Simulation summary

Crystal & Symmetry & Case & Functional & Result \\
\hline
CuC5N2H5I & P-1 & (110) surface, ending in I over H, from the bulk band edges & HSE06 hybrid DFT & ionization energy 5.69 eV \\
orthorhombic Ba₅SSe₄ & Immm & sulfur-on-selenium antisite defect, Wyckoff 4j, (x, y, z) = (0.5, 0, 0.1), defect E_f minimized over growth conditions & r²SCAN+rVV10 with HSE06 band edges & formation energy with Fermi level in mid gap 0.14 eV \\